Calculated properties

| crystal | case | method | integrated spin density summed over all C sites [electrons] | integrated spin density summed over all O sites [electrons] | integrated spin density summed over all Si sites [electrons] |
|---|---|---|---|---|---|
| 4H-silicon carbide | O_C–C_Si, 4H crystal, complex on hexagonal (h) carbon and cubic (k) silicon sites, Q = +1, electron spin 1/2, roughly Cs geometry | PBEsol on HSE06 geometries | 0.68 | 0.02 | 0.30 |